Relaxed structures from a DFT study of these cases:
- the reaction Sn(N2H4)* + N2H4(g) → Sn(N2H4)2* at a top Sn atom (originally bonded to 6 F) on SnF4(001)
- the reaction Sn(N2H4)2* + 4 F* → Sn vacancy + SnF4(N2H4)2(g) at a top Sn atom (originally bonded to 6 F) on SnF4(001)
- the reaction Sn* + 4 F* → Sn vacancy + SnF4(g) at a top Sn atom (originally bonded to 6 F) on SnF4(001)
- the reaction Sn* + 4 F* + 2 N2H4(g) → Sn vacancy + SnF4(N2H4)2(g) at a top Sn atom (originally bonded to 6 F) on SnF4(001)
- the etch reaction SnF4(s) + 2 N2H4(g) → SnF4(N2H4)2(g) of bulk SnF4 (I4/mmm)
- a top Sn atom (originally bonded to 6 F) carrying 1 N2H4 on SnF4(001)
- a top Sn atom (originally bonded to 6 F) carrying 2 N2H4 on SnF4(001)

They can include metastable forms and reference structures, such as a clean host or a free molecule. Learned potentials proposed many of the starting structures, and made any amorphous part.

A slab (120 F, 8 H, 4 N and 30 Sn atoms), relaxed in r2SCAN+rVV10 with the first 40 atoms held:
162
Lattice="12.8433 0 0 0.0001 12.8432 0 0 0 30" pbc="T T F"
F 6.421 -0.001 6
F 2.568 1.284 6
F 11.558 2.568 6
F 7.705 3.852 6
F 3.853 5.136 6
F 0 6.421 6
F 8.99 7.705 6
F 5.137 8.99 6
F 1.284 10.274 6
F 10.274 11.558 6
Sn 6.421 -0.001 7.871
F 4.495 0.642 7.851
F 10.916 0.641 7.852
Sn 2.568 1.284 7.872
F 0.641 1.926 7.852
F 7.064 1.926 7.851
Sn 11.558 2.568 7.872
F 3.21 3.21 7.852
F 9.632 3.211 7.852
Sn 7.705 3.852 7.872
F 5.779 4.495 7.852
F 12.201 4.494 7.852
Sn 3.852 5.137 7.872
F 1.926 5.779 7.852
F 8.348 5.779 7.852
Sn -0.001 6.421 7.871
F 4.495 7.063 7.851
F 10.916 7.063 7.852
Sn 8.99 7.705 7.872
F 0.642 8.347 7.852
F 7.063 8.348 7.852
Sn 5.137 8.989 7.872
F 3.21 9.632 7.852
F 9.633 9.632 7.852
Sn 1.284 10.274 7.872
F 5.779 10.916 7.852
F 12.201 10.916 7.852
Sn 10.274 11.558 7.872
F 1.927 12.2 7.852
F 8.348 12.2 7.852
F 12.831 0.01 9.8
F 2.571 1.276 9.761
F 8.987 1.297 9.826
F 5.142 2.584 9.829
F 11.556 2.568 9.762
F 1.286 3.838 9.831
F 7.709 3.849 9.763
F 3.853 5.127 9.761
F 10.262 5.124 9.847
F 6.438 6.417 9.849
F 12.839 6.428 9.761
F 2.566 7.705 9.805
F 8.992 7.713 9.762
F 5.142 8.986 9.762
F 11.546 9.001 9.811
F 1.28 10.279 9.761
F 7.735 10.267 9.789
F 3.837 11.544 9.758
F 10.268 11.57 9.762
F 6.425 12.841 9.759
F 5.794 10.921 11.629
Sn 3.844 11.549 11.646
Sn 12.84 0.002 11.689
F 4.521 0.624 11.672
F 10.901 0.65 11.71
Sn 8.994 1.297 11.716
F 0.655 1.918 11.721
F 7.058 1.891 11.728
Sn 5.132 2.568 11.719
F 3.196 3.156 11.737
Sn 1.281 3.849 11.722
F 5.791 4.483 11.739
F 12.205 4.507 11.711
Sn 10.278 5.147 11.737
F 1.93 5.767 11.687
F 8.359 5.808 11.744
Sn 6.422 6.416 11.74
F 4.487 7.019 11.688
F 10.902 7.082 11.696
Sn 2.569 7.693 11.696
F 0.655 8.383 11.71
F 7.077 8.353 11.727
Sn 11.561 8.995 11.7
F 3.206 9.622 11.698
F 9.634 9.689 11.729
Sn 7.705 10.269 11.679
F 12.197 10.922 11.699
F 1.926 12.205 11.678
F 8.3 12.218 11.737
F 9.639 3.213 11.766
F 4.026 11.55 13.512
F 12.743 0.006 13.565
F 8.908 1.242 13.612
F 5.187 2.442 13.598
F 1.301 3.858 13.607
F 10.314 5.21 13.618
F 6.415 6.424 13.624
F 2.574 7.642 13.577
F 11.557 9.02 13.58
F 7.592 10.388 13.581
F 11.643 2.647 13.72
F 7.752 3.921 13.741
F 3.86 4.968 13.716
F 0.019 6.496 13.68
F 8.991 7.939 13.728
F 5.11 8.812 13.655
F 2.525 0.993 13.824
F 1.419 10.516 13.771
F 10.179 11.629 13.812
H 7.417 11.664 14.879
H 7.313 0.493 14.969
F 8.403 5.926 15.472
Sn 5.02 8.748 15.548
F 5.423 10.73 15.537
N 7.357 12.469 15.513
F 11.092 0.752 15.602
Sn 11.701 2.712 15.614
F 3.247 2.938 15.629
F 9.762 3.328 15.619
Sn 7.792 3.964 15.646
F 12.22 4.667 15.641
Sn 3.807 4.875 15.606
F 1.947 5.746 15.575
Sn 0.075 6.59 15.57
F 10.961 7.244 15.615
Sn 9.01 7.841 15.618
F 0.698 8.493 15.56
F 3.079 9.239 15.592
F 12.163 10.585 15.571
Sn 2.501 0.969 15.715
F 0.811 2.204 15.713
F 5.787 4.431 15.662
F 4.529 6.815 15.667
F 7.018 8.373 15.657
F 9.473 9.84 15.748
Sn 1.396 10.485 15.666
Sn 10.486 11.651 15.687
F 4.628 0.729 15.805
F 7.346 2.1 15.87
F 3.051 11.751 15.876
F 0.863 12.523 15.88
N 8.566 12.545 16.302
H 8.68 0.694 16.534
Sn 5.673 12.234 16.943
H 8.369 12.038 17.179
F 0.096 6.595 17.445
F 4.962 8.906 17.446
F 11.619 2.645 17.49
F 7.903 4.31 17.495
F 3.724 4.897 17.479
F 9 7.782 17.49
F 1.464 10.313 17.55
F 2.623 1.016 17.614
F 10.738 11.661 17.567
F 6.964 10.997 17.753
F 6.217 0.791 18.13
H 3.723 10.691 18.068
N 4.171 11.564 18.356
H 3.425 12.265 18.415
H 5.419 10.634 19.581
N 4.703 11.35 19.679
H 5.182 12.208 19.94

A slab (120 F, 8 H, 4 N and 30 Sn atoms), relaxed in r2SCAN+rVV10 with the first 40 atoms held:
162
Lattice="12.8433 0 0 0.0001 12.8432 0 0 0 30" pbc="T T F"
F 6.421 -0.001 6
F 2.568 1.284 6
F 11.558 2.568 6
F 7.705 3.852 6
F 3.853 5.136 6
F 0 6.421 6
F 8.99 7.705 6
F 5.137 8.99 6
F 1.284 10.274 6
F 10.274 11.558 6
Sn 6.421 -0.001 7.871
F 4.495 0.642 7.851
F 10.916 0.641 7.852
Sn 2.568 1.284 7.872
F 0.641 1.926 7.852
F 7.064 1.926 7.851
Sn 11.558 2.568 7.872
F 3.21 3.21 7.852
F 9.632 3.211 7.852
Sn 7.705 3.852 7.872
F 5.779 4.495 7.852
F 12.201 4.494 7.852
Sn 3.852 5.137 7.872
F 1.926 5.779 7.852
F 8.348 5.779 7.852
Sn -0.001 6.421 7.871
F 4.495 7.063 7.851
F 10.916 7.063 7.852
Sn 8.99 7.705 7.872
F 0.642 8.347 7.852
F 7.063 8.348 7.852
Sn 5.137 8.989 7.872
F 3.21 9.632 7.852
F 9.633 9.632 7.852
Sn 1.284 10.274 7.872
F 5.779 10.916 7.852
F 12.201 10.916 7.852
Sn 10.274 11.558 7.872
F 1.927 12.2 7.852
F 8.348 12.2 7.852
F 12.833 0.011 9.798
F 2.571 1.276 9.761
F 8.989 1.299 9.828
F 5.143 2.586 9.827
F 11.556 2.568 9.762
F 1.286 3.84 9.832
F 7.709 3.85 9.763
F 3.853 5.128 9.761
F 10.263 5.124 9.847
F 12.839 6.428 9.761
F 2.567 7.703 9.81
F 8.991 7.712 9.762
F 5.142 8.985 9.762
F 11.544 9 9.812
F 1.279 10.278 9.761
F 7.74 10.264 9.792
F 3.835 11.545 9.754
F 10.269 11.571 9.762
F 6.425 12.842 9.759
F 6.437 6.419 9.851
F 5.796 10.92 11.618
Sn 3.847 11.549 11.641
Sn 12.841 0.001 11.687
F 4.521 0.626 11.667
F 10.902 0.649 11.711
Sn 8.995 1.297 11.718
F 0.654 1.918 11.72
F 7.058 1.892 11.727
Sn 5.133 2.569 11.717
F 3.196 3.157 11.736
Sn 1.282 3.85 11.724
F 5.79 4.485 11.739
F 12.206 4.509 11.714
Sn 10.278 5.147 11.738
F 1.93 5.768 11.694
F 8.359 5.81 11.745
Sn 6.422 6.417 11.741
F 4.487 7.024 11.696
F 10.903 7.082 11.699
Sn 2.569 7.695 11.701
F 0.655 8.381 11.708
F 7.075 8.354 11.734
Sn 11.561 8.995 11.702
F 3.208 9.623 11.697
F 9.635 9.689 11.734
Sn 7.707 10.27 11.682
F 12.196 10.922 11.696
F 1.927 12.2 11.68
F 8.302 12.218 11.735
F 9.641 3.213 11.768
F 4.045 11.55 13.505
F 8.906 1.239 13.613
F 5.186 2.443 13.596
F 1.299 3.857 13.609
F 10.316 5.21 13.619
F 6.413 6.426 13.625
F 2.57 7.651 13.583
F 11.562 9.02 13.582
F 7.586 10.394 13.583
F 12.744 12.841 13.563
F 11.645 2.64 13.722
F 7.75 3.921 13.736
F 3.853 4.964 13.714
F 0.022 6.505 13.689
F 8.996 7.94 13.728
F 5.1 8.827 13.677
F 2.51 1.002 13.808
F 1.41 10.486 13.763
F 10.176 11.624 13.816
H 7.381 11.656 14.906
H 7.292 0.486 14.981
F 8.399 5.923 15.465
N 7.333 12.467 15.533
F 11.08 0.751 15.603
Sn 11.697 2.708 15.615
F 3.244 2.93 15.623
F 9.762 3.333 15.616
Sn 7.789 3.963 15.642
F 12.218 4.662 15.639
Sn 3.804 4.867 15.604
F 1.945 5.744 15.58
Sn 0.072 6.585 15.58
F 10.961 7.242 15.618
Sn 9.007 7.837 15.618
F 7.018 8.376 15.649
F 0.69 8.495 15.598
Sn 5.013 8.74 15.568
F 3.073 9.228 15.636
F 12.154 10.585 15.578
F 5.414 10.72 15.605
Sn 2.494 0.962 15.699
F 0.809 2.204 15.722
F 5.783 4.425 15.658
F 4.523 6.805 15.661
Sn 1.384 10.482 15.659
Sn 10.471 11.65 15.693
F 4.62 0.711 15.766
F 9.466 9.836 15.755
F 3.035 11.744 15.813
F 7.351 2.097 15.863
F 0.852 12.525 15.875
N 8.55 12.539 16.312
H 8.67 0.688 16.538
Sn 5.641 12.27 16.976
H 8.352 12.038 17.193
F 11.612 2.642 17.492
F 7.899 4.309 17.491
F 3.719 4.882 17.478
F 0.09 6.58 17.455
F 8.999 7.77 17.489
F 5.001 8.837 17.471
F 2.662 0.977 17.595
F 1.48 10.386 17.552
F 10.731 11.663 17.572
F 6.95 11.097 17.851
H 3.234 11.366 18.02
F 6.122 0.892 18.104
N 4.186 11.467 18.384
H 4.508 10.512 18.569
H 3.667 0.221 19.427
N 4.083 12.162 19.642
H 5.031 12.349 19.959

A slab (120 F, 8 H, 4 N and 30 Sn atoms), relaxed in r2SCAN+rVV10 with the first 40 atoms held:
162
Lattice="12.8433 0 0 0.0001 12.8432 0 0 0 30" pbc="T T F"
F 6.421 -0.001 6
F 2.568 1.284 6
F 11.558 2.568 6
F 7.705 3.852 6
F 3.853 5.136 6
F 0 6.421 6
F 8.99 7.705 6
F 5.137 8.99 6
F 1.284 10.274 6
F 10.274 11.558 6
Sn 6.421 -0.001 7.871
F 4.495 0.642 7.851
F 10.916 0.641 7.852
Sn 2.568 1.284 7.872
F 0.641 1.926 7.852
F 7.064 1.926 7.851
Sn 11.558 2.568 7.872
F 3.21 3.21 7.852
F 9.632 3.211 7.852
Sn 7.705 3.852 7.872
F 5.779 4.495 7.852
F 12.201 4.494 7.852
Sn 3.852 5.137 7.872
F 1.926 5.779 7.852
F 8.348 5.779 7.852
Sn -0.001 6.421 7.871
F 4.495 7.063 7.851
F 10.916 7.063 7.852
Sn 8.99 7.705 7.872
F 0.642 8.347 7.852
F 7.063 8.348 7.852
Sn 5.137 8.989 7.872
F 3.21 9.632 7.852
F 9.633 9.632 7.852
Sn 1.284 10.274 7.872
F 5.779 10.916 7.852
F 12.201 10.916 7.852
Sn 10.274 11.558 7.872
F 1.927 12.2 7.852
F 8.348 12.2 7.852
F 6.42 0 9.76
F 2.576 1.286 9.762
F 8.958 1.289 9.814
F 11.546 2.572 9.761
F 7.704 3.848 9.761
F 1.283 3.866 9.806
F 3.861 5.14 9.761
F 10.266 5.138 9.81
F 6.421 6.409 9.834
F 12.842 6.421 9.761
F 2.572 7.696 9.815
F 8.985 7.699 9.761
F 5.14 8.996 9.761
F 11.562 8.986 9.805
F 1.292 10.269 9.761
F 7.7 10.283 9.821
F 3.869 11.57 9.811
F 10.266 11.557 9.762
F 0.012 12.835 9.779
F 5.16 2.561 9.86
F 10.92 0.631 11.639
Sn -0.001 0.001 11.669
Sn 8.992 1.282 11.702
F 0.609 1.938 11.662
Sn 5.138 2.57 11.75
F 3.216 3.241 11.676
F 9.601 3.222 11.715
Sn 1.286 3.852 11.697
F 12.206 4.501 11.695
Sn 10.277 5.138 11.699
F 1.934 5.781 11.721
F 8.34 5.751 11.741
Sn 6.424 6.422 11.724
F 4.5 7.077 11.72
F 10.913 7.066 11.697
Sn 2.571 7.706 11.706
F 0.642 8.335 11.7
F 7.057 8.35 11.696
Sn 11.561 8.989 11.696
F 3.229 9.626 11.686
F 9.628 9.604 11.689
Sn 7.708 10.272 11.711
F 12.212 10.909 11.677
F 5.794 10.959 11.745
Sn 3.853 11.559 11.7
F 1.923 12.199 11.678
F 8.312 12.209 11.735
F 4.527 0.631 11.76
F 7.054 1.894 11.783
F 5.812 4.487 11.752
F 2.455 1.351 13.522
F 9.127 1.247 13.576
F 5.021 2.612 13.632
F 11.575 2.583 13.644
F 1.295 3.863 13.587
F 10.296 5.152 13.584
F 6.424 6.467 13.612
F 2.583 7.742 13.596
F 11.567 8.969 13.586
F 7.721 10.235 13.597
F 1.267 10.254 13.626
F 3.805 11.535 13.584
F 10.281 11.468 13.573
F 12.817 12.833 13.559
F 3.908 5.198 13.694
F 0.014 6.409 13.685
F 8.964 7.652 13.705
F 5.196 9.107 13.712
F 7.584 3.597 13.876
F 6.549 0.296 14.203
F 4.338 0.509 15.427
Sn 2.553 1.333 15.409
F 10.886 0.577 15.492
Sn 11.497 2.542 15.53
Sn 1.275 10.294 15.511
Sn 10.222 11.47 15.46
F 1.814 12.255 15.509
F 0.616 1.925 15.589
F 3.197 3.265 15.576
F 9.752 3.533 15.609
Sn 3.931 5.2 15.581
F 8.283 5.665 15.644
F 1.984 5.831 15.588
Sn 0.029 6.389 15.572
F 10.915 6.955 15.619
F 4.497 7.183 15.636
Sn 8.964 7.559 15.589
F 0.646 8.355 15.6
Sn 5.187 9.121 15.595
F 9.723 9.497 15.624
F 3.237 9.728 15.591
F 12.17 10.881 15.578
F 8.282 11.848 15.616
F 12.324 4.427 15.654
F 5.883 4.726 15.701
F 7.078 8.394 15.682
Sn 7.649 3.6 15.764
F 5.806 11.052 15.892
F 8.218 1.615 15.955
Sn 6.513 0.266 16.101
F 6.005 2.282 16.293
F 2.603 1.262 17.324
F 11.452 2.392 17.408
F 0.045 6.432 17.448
F 1.328 10.345 17.393
F 10.263 11.61 17.368
F 3.851 5.161 17.458
F 8.976 7.629 17.468
F 5.079 9.089 17.49
H 4.156 0.373 17.65
F 7.845 3.811 17.639
H 8.749 12.645 17.746
N 5.129 0.15 17.879
N 7.767 12.841 17.956
H 4.976 10.998 18.114
H 5.517 0.909 18.45
H 7.929 1.951 18.397
H 7.346 12.029 18.421
N 5.29 11.796 18.662
N 7.567 1.112 18.847
H 4.685 11.866 19.475
H 8.118 0.951 19.685

A slab (120 F, 8 H, 4 N and 30 Sn atoms), relaxed in r2SCAN+rVV10 with the first 40 atoms held:
162
Lattice="12.8433 0 0 0.0001 12.8432 0 0 0 30" pbc="T T F"
F 6.421 -0.001 6
F 2.568 1.284 6
F 11.558 2.568 6
F 7.705 3.852 6
F 3.853 5.136 6
F 0 6.421 6
F 8.99 7.705 6
F 5.137 8.99 6
F 1.284 10.274 6
F 10.274 11.558 6
Sn 6.421 -0.001 7.871
F 4.495 0.642 7.851
F 10.916 0.641 7.852
Sn 2.568 1.284 7.872
F 0.641 1.926 7.852
F 7.064 1.926 7.851
Sn 11.558 2.568 7.872
F 3.21 3.21 7.852
F 9.632 3.211 7.852
Sn 7.705 3.852 7.872
F 5.779 4.495 7.852
F 12.201 4.494 7.852
Sn 3.852 5.137 7.872
F 1.926 5.779 7.852
F 8.348 5.779 7.852
Sn -0.001 6.421 7.871
F 4.495 7.063 7.851
F 10.916 7.063 7.852
Sn 8.99 7.705 7.872
F 0.642 8.347 7.852
F 7.063 8.348 7.852
Sn 5.137 8.989 7.872
F 3.21 9.632 7.852
F 9.633 9.632 7.852
Sn 1.284 10.274 7.872
F 5.779 10.916 7.852
F 12.201 10.916 7.852
Sn 10.274 11.558 7.872
F 1.927 12.2 7.852
F 8.348 12.2 7.852
F 6.421 -0.001 9.761
F 2.577 1.284 9.762
F 8.953 1.284 9.796
F 11.558 2.568 9.761
F 7.704 3.848 9.762
F 1.294 3.85 9.822
F 3.852 5.126 9.761
F 10.279 5.138 9.798
F -0.001 6.419 9.761
F 6.414 6.415 9.811
F 2.56 7.686 9.809
F 8.99 7.711 9.76
F 5.135 8.996 9.762
F 11.564 8.989 9.806
F 1.288 10.276 9.761
F 7.694 10.288 9.82
F 3.872 11.582 9.821
F 10.265 11.561 9.762
F 0.018 12.841 9.786
F 5.153 2.537 9.882
F 10.923 0.635 11.625
Sn 0.001 -0.001 11.676
Sn 8.998 1.279 11.683
F 0.661 1.921 11.702
F 3.214 3.204 11.736
F 9.632 3.215 11.682
Sn 1.288 3.85 11.712
F 5.771 4.494 11.707
F 12.207 4.503 11.696
Sn 10.276 5.139 11.688
F 1.928 5.777 11.718
F 8.359 5.81 11.678
Sn 6.42 6.416 11.701
F 4.486 7.042 11.698
F 10.922 7.064 11.697
Sn 2.568 7.702 11.699
F 0.637 8.342 11.705
F 7.052 8.345 11.686
Sn 11.558 8.991 11.697
F 3.196 9.624 11.656
F 9.631 9.625 11.684
Sn 7.704 10.269 11.709
F 12.202 10.915 11.682
Sn 3.851 11.552 11.708
F 1.926 12.218 11.7
F 8.309 12.21 11.743
F 4.516 0.629 11.797
F 7.065 1.894 11.799
Sn 5.142 2.56 11.772
F 5.789 10.947 11.755
F 12.792 0.013 13.565
F 9.137 1.271 13.56
F 11.621 2.588 13.612
F 1.283 3.871 13.602
F 7.724 3.983 13.562
F 10.295 5.155 13.578
F 6.418 6.434 13.592
F 2.551 7.728 13.592
F 5.102 8.937 13.598
F 11.538 8.981 13.589
F 7.731 10.217 13.594
F 3.754 11.448 13.583
F 10.274 11.523 13.608
F 2.603 1.3 13.715
F 5.137 2.651 13.661
F 3.85 5.162 13.691
F 0.005 6.434 13.68
F 8.976 7.688 13.666
F 1.189 10.292 13.651
F 6.182 0.127 14.169
F 7.447 1.908 15.342
Sn 7.718 3.845 15.45
F 10.889 0.643 15.533
Sn 11.583 2.57 15.498
F 9.707 3.337 15.501
Sn 5.111 9.04 15.484
Sn 1.212 10.324 15.536
Sn 10.165 11.579 15.491
Sn 2.599 1.257 15.606
F 0.671 1.991 15.609
F 3.199 3.211 15.615
F 12.234 4.495 15.618
F 5.821 4.557 15.593
Sn 3.867 5.139 15.576
F 1.933 5.796 15.623
F 8.352 5.767 15.635
Sn 12.841 6.437 15.566
F 4.452 7.107 15.623
F 10.898 7.064 15.596
Sn 8.959 7.702 15.552
F 7.006 8.266 15.608
F 0.624 8.377 15.61
F 9.598 9.632 15.608
F 3.171 9.709 15.551
F 5.919 10.831 15.577
F 8.255 12.128 15.584
F 1.579 12.306 15.605
F 12.081 10.862 15.659
F 4.115 12.832 15.71
Sn 6.277 0.194 16.08
F 5.388 1.797 16.82
H 8.448 1.528 17.314
F 7.772 3.699 17.348
F 11.449 2.496 17.377
F 12.825 6.451 17.441
F 8.962 7.739 17.431
F 5.064 9.117 17.391
F 1.351 10.326 17.415
F 10.121 11.681 17.396
F 2.498 1.307 17.497
F 3.893 5.136 17.451
N 7.881 0.778 17.71
H 8.512 0.002 17.917
H 5.985 11.015 17.942
H 3.811 11.18 17.862
N 5.641 11.976 17.961
H 3.829 12.787 18.223
N 4.283 11.895 18.406
H 6.651 1.986 18.667
H 6.147 12.504 18.689
N 7.242 1.2 18.929
H 7.951 1.553 19.566

A molecule (4 F, 8 H, 4 N and 1 Sn atoms), relaxed in r2SCAN+rVV10:
17
pbc="F F F"
Sn -0.241 -0.941 0.811
F -1.1 -0.984 2.529
F 1.12 0.408 1.291
F -1.703 -1.71 -0.229
F 0.924 -2.476 0.891
N 0.662 -0.613 -1.213
N 2.114 -0.746 -1.254
H 0.273 -1.287 -1.867
H 0.433 0.311 -1.577
H 2.431 -0.11 -0.524
H 2.281 -1.664 -0.844
N -1.465 0.967 0.496
N -0.689 1.99 -0.149
H -2.248 0.711 -0.095
H -1.816 1.23 1.416
H -1.159 2.885 -0.057
H 0.182 2.028 0.376

A molecule (4 F, 8 H, 4 N and 1 Sn atoms), relaxed in r2SCAN+rVV10:
17
pbc="F F F"
Sn -0.791 -0.196 -0.118
F -1.773 -1.803 0.315
F -0.802 0.628 1.662
F -2.237 0.807 -0.917
F 0.074 -0.808 -1.768
N 0.329 1.704 -0.62
N 0.176 2.113 -2.014
H -0.092 2.429 -0.043
H 1.324 1.739 -0.418
H 0.421 1.273 -2.536
H -0.834 2.17 -2.132
N 0.888 -1.396 0.804
N 0.555 -1.943 2.118
H 1.039 -2.184 0.178
H 1.796 -0.95 0.902
H 0.237 -1.128 2.64
H -0.309 -2.456 1.945
